crystal	space group	case	functional	result
Ni5Ag3	Cmmm	-	PET-OMat-S (machine-learned potential)	bulk elastic modulus 146 GPa
NbTe3 (niobium telluride)	-	nanosheet	MS-B86bl	workfunction 4.75 eV